DFT results

| crystal | system | method | remark | result |
|---|---|---|---|---|
| amorphous indium-gallium oxide (3:1 In:Ga) | nearest metal to an H on metal at an O vacancy holding one H (charge +1) | LAK ΔSCF on r²SCAN geometries | not checked against measurements; a learned potential made the glass; some sites aren't minima in HSE06; some sites include a lasting rearrangement of the glass | 1-standard-deviation spread of the Ga 2p XPS chemical shift over the 10 sites at which that atom is gallium 0.22 eV |
| amorphous Ga-Zn oxide (Ga:Zn = 2:1) | metal with a share of the trapped electrons at interstitial H (charge -1; with two electrons trapped on metals) | HSE06 ΔSCF on r²SCAN geometries | not checked against measurements; a learned potential made the glass; some sites aren't minima in HSE06; most sites include a lasting rearrangement of the glass | 1-standard-deviation spread of the Ga 2p XPS chemical shift over the 39 sites at which that atom is gallium 0.27 eV |